Q: What does HSE06 give for TlCuHfTe3 (Cmcm)?
A: The computed Eg is 0.5 eV.

Q: What does r2SCAN give for HfNa5As3 (P21/c)?
A: The magnetization M is 0.0 Bohr magnetons per atom.